crystal	space group	case	method	remark	computed minimum direct band gap [eV]	observed
α-PtO2	P-3m1	-	PBEsol	-	1.907	-
Hg2S5Zn3	-	thin (11-20)-oriented layer, slab thickness of about 8 Å, indexed in the ordered cell, S atoms nearest the surface replaced with Te	PBEsol	-	1.511	-
wurtzite cadmium monoxide	P6_3mc, hexagonal	(10-10) surface plane, 15.5 Å slab	LDA	doubtful: the gap is so narrow that the bands may be crossed or inverted	0.116	bulk CdO (Fm-3m): smallest direct gap = 2.28 eV
Al2AsIn3P4	R3m, rhombohedral	(11-20) surface plane, 8.1 Å slab	PBEsol+D3(BJ)	-	1.568	-